{"compound": "bare W(110)", "system": "2,2,6,6-tetramethyl-3,5-heptanedione (enol) adsorbed, 1.48 nm² cell", "method": "RPBE//r²SCAN+rVV10", "remark": "not checked against measurements", "molecular ΔE_ads (negative for binding) [eV]": 0.13}
{"compound": "a-MoO₃ surface (4.1 OH nm⁻²) representing the native oxide of molybdenum", "system": "tetraisopropoxohafnium adsorbed, 1.46 nm² surface unit cell", "method": "rev-vdW-DF2//r²SCAN+rVV10", "remark": "not checked against measurements; includes a rearrangement of the surface; one patch of a glass that a learned potential made", "molecular ΔE_ads (negative for binding) [eV]": -1.70}
{"compound": "non-crystalline SiO₂ with 4.1 surface OH groups per square nanometer", "system": "tricarbonyl(cycloheptatriene)molybdenum adsorbed on a full inhibitor layer of bis(dimethylamino)dimethylsilane (bound by SiMe2(NMe2)2 + H* → SiC4H12N* + C2H7N; 2.1 per nm²), 1.45 nm² surface unit cell", "method": "rev-vdW-DF2//r²SCAN+rVV10", "remark": "not checked against measurements; one patch of a glass that a learned potential made; the slab has a lower form", "molecular ΔE_ads (negative for binding) [eV]": -0.78}
{"compound": "bare (111) face of copper", "system": "HfCl4 adsorbed on a full inhibitor layer of benzotriazole (bound by benzotriazole → C6H4N3* + ½ H2; 4.7 per nm²), less one molecule per cell,, 1.48 nm² surface unit cell", "method": "r²SCAN+rVV10", "remark": "not checked against measurements; the inhibitors move aside, over an unknown barrier", "molecular ΔE_ads (negative for binding) [eV]": -1.59}
{"compound": "amorphous Si₃N₄ surface with 4.3 NH₂ nm⁻² and 4.3 NH nm⁻²", "system": "MoCl5 adsorbed on a full inhibitor layer of 1,2,4-triazole (bound by triazole + NH2* → C2H2N3* + NH3; 3.4 per nm²), 1.16 nm² surface unit cell", "method": "r²SCAN+rVV10", "remark": "not checked against measurements; one patch of a glass that a learned potential made; the slab has a lower form", "molecular ΔE_ads (negative for binding) [eV]": -1.53}
{"compound": "bare (0001) face of cobalt", "system": "MoO2Cl2 adsorbed on a full inhibitor layer of (dimethylamino)trimethylsilane (bound by SiMe3(NMe2) → SiC5H14N* + ½ H2; 2.0 per nm²), less one molecule per cell,, 1.47 nm² surface unit cell", "method": "rev-vdW-DF2//r²SCAN+rVV10", "remark": "not checked against measurements", "molecular ΔE_ads (negative for binding) [eV]": -2.48}
{"compound": "bare Mo(110)", "system": "MoCl5 adsorbed on a full inhibitor layer of diethyl disulfide (bound by Et2S2 → 2 C2H5S*; 2.6 per nm²), 1.54 nm² cell", "method": "rev-vdW-DF2//r²SCAN+rVV10", "remark": "not checked against measurements; the adsorbed precursor is ionized, so this holds only at about one per cell", "molecular ΔE_ads (negative for binding) [eV]": -1.97}
{"compound": "amorphous Al2O3 with 7.2 OH per nm²", "system": "MoO2Cl2 adsorbed on a full inhibitor layer of 1,2-ethanedithiol (bound by ethanedithiol + OH* → C2H5S2* + H2O; 2.7 per nm²), 1.11 nm² cell", "method": "HSE06-D3(BJ)//r²SCAN+rVV10", "remark": "not checked against measurements; includes a rearrangement of the surface; one patch of a glass that a learned potential made; the slab has a lower form", "molecular ΔE_ads (negative for binding) [eV]": -1.32}